Calculated properties

- KCeCdSe3 [#63]: r2SCAN+rVV10 nearest neighbours (Cd–Se) 2.60 Å, nearest neighbours (Ce–Se) 2.99 Å, nearest neighbours (K–Se) 3.33 Å
- Ca2FeWO6 [#2]: r2SCAN+U nearest neighbours (W–O) 1.91 Å, nearest neighbours (Fe–O) 2.04 Å, nearest neighbours (Ca–O) 2.30 Å
- LiErSn [#186]: r²SCAN nearest neighbours (Li–Sn) 2.69 Å, nearest neighbours (Li–Er) 3.08 Å
- MgGaF5 [#71]: r²SCAN nearest neighbours (Ga–F) 1.83 Å, nearest neighbours (Mg–F) 1.88 Å
- Zr12AuAl3 [P4/mmm]: r²SCAN nearest neighbours (Zr–Al) 3.06 Å, nearest neighbours (Zr–Zr) 3.07 Å, nearest neighbours (Zr–Au) 3.09 Å
- Ba2Sr4Ca3 [Fmmm]: r²SCAN nearest neighbours (Ca–Ca) 3.69 Å, nearest neighbours (Sr–Sr) 3.94 Å, nearest neighbours (Ba–Ca) 4.37 Å
- Mg5Ni6Ga [Immm]: r²SCAN nearest neighbours (Ni–Ga) 2.48 Å, nearest neighbours (Mg–Ni) 2.56 Å
- Cu3Hf3S8 [R-3m]: r²SCAN nearest neighbours (Cu–S) 2.28 Å, nearest neighbours (Hf–S) 2.53 Å
- Mo3Rh5 [Cmmm]: r²SCAN nearest neighbours (Mo–Rh) 2.71 Å, nearest neighbours (Rh–Rh) 2.71 Å
- RbTiSbO4 [#11]: r²SCAN nearest neighbours (Ti–O) 1.77 Å, nearest neighbours (Sb–O) 1.96 Å, nearest neighbours (Rb–O) 2.92 Å
- Li2CuP4O12 [P-1]: r2SCAN+U nearest neighbours (P–O) 1.47 Å, nearest neighbours (Cu–O) 1.92 Å, nearest neighbours (Li–O) 1.95 Å
- Ru(CO)3(BF4)2·3H2O [R-3]: r2SCAN+rVV10 nearest neighbours (H–O) 0.98 Å, nearest neighbours (C–O) 1.13 Å, nearest neighbours (B–F) 1.38 Å, nearest neighbours (Ru–C) 1.89 Å
- CaMnGa3 [#119]: r²SCAN nearest neighbours (Ga–Ga) 2.49 Å, nearest neighbours (Mn–Ga) 2.58 Å, nearest neighbours (Ca–Ga) 3.20 Å
- SrIrInGa [#160]: r²SCAN nearest neighbours (Ir–Ga) 2.56 Å, nearest neighbours (Ir–In) 2.77 Å, nearest neighbours (Sr–Ga) 3.28 Å
- NbRu3Si2 [#123]: r²SCAN nearest neighbours (Ru–Si) 2.47 Å, nearest neighbours (Nb–Ru) 2.79 Å
- Mg2Ni3O8 [#186]: r2SCAN+U nearest neighbours (Ni–O) 1.84 Å, nearest neighbours (Mg–O) 1.89 Å
- TiAu4In [#47]: r²SCAN nearest neighbours (Au–Au) 2.76 Å, nearest neighbours (Ti–Au) 2.83 Å, nearest neighbours (Au–In) 2.91 Å
- HgAl2Te3S [#1]: r2SCAN+rVV10 nearest neighbours (Al–S) 2.26 Å, nearest neighbours (Al–Te) 2.62 Å, nearest neighbours (Hg–S) 2.72 Å
- Na2YMnSe4 [#10]: r²SCAN nearest neighbours (Mn–Se) 2.63 Å, nearest neighbours (Y–Se) 2.82 Å, nearest neighbours (Na–Se) 2.92 Å
- KPb2UBr8 [#10]: r2SCAN+U nearest neighbours (U–Br) 2.92 Å, nearest neighbours (Pb–Br) 2.95 Å, nearest neighbours (K–Br) 3.22 Å
- Na2MgGeS4 [I-4]: r²SCAN nearest neighbours (Ge–S) 2.22 Å, nearest neighbours (Mg–S) 2.43 Å, nearest neighbours (Na–S) 2.71 Å
- RuCu3Zn4 [#123]: r²SCAN nearest neighbours (Cu–Zn) 2.54 Å, nearest neighbours (Ru–Zn) 2.58 Å
- Y2RhAu [#123]: r²SCAN nearest neighbours (Y–Au) 3.03 Å, nearest neighbours (Y–Rh) 3.03 Å
- LiFe2Br8 [#2]: r2SCAN+U+rVV10 nearest neighbours (Fe–Br) 2.33 Å, nearest neighbours (Li–Br) 2.69 Å
- Ti2V4Ge3C3 [#15]: r²SCAN nearest neighbours (V–C) 2.03 Å, nearest neighbours (Ti–C) 2.11 Å, nearest neighbours (V–Ge) 2.64 Å
- Sc6GaSb2 [#189]: r²SCAN nearest neighbours (Sc–Ga) 2.76 Å, nearest neighbours (Sc–Sb) 2.95 Å
- C18H9BBrF2N3 [#2]: r2SCAN+rVV10 nearest neighbours (C–H) 1.08 Å, nearest neighbours (C–N) 1.16 Å, nearest neighbours (C–C) 1.37 Å, nearest neighbours (B–F) 1.38 Å, nearest neighbours (C–Br) 1.90 Å
- omega-phase columbium: r²SCAN nearest neighbours (Nb–Nb) 2.66 Å
- C26H26N2O3S [P1]: r2SCAN+rVV10 nearest neighbours (C–H) 1.08 Å, nearest neighbours (C–N) 1.35 Å, nearest neighbours (C–C) 1.36 Å, nearest neighbours (O–S) 1.46 Å
- Tl3AgU2Se6 [#12]: r2SCAN+rVV10 nearest neighbours (U–Se) 2.82 Å, nearest neighbours (Ag–Se) 2.89 Å, nearest neighbours (Tl–Se) 3.23 Å
- La4Pt3Au5 [Pm]: r²SCAN nearest neighbours (Au–Au) 2.84 Å, nearest neighbours (Pt–Au) 2.85 Å, nearest neighbours (La–Pt) 3.01 Å
- NiIr2Zn3 [#65]: r²SCAN nearest neighbours (Ni–Zn) 2.51 Å, nearest neighbours (Ir–Zn) 2.54 Å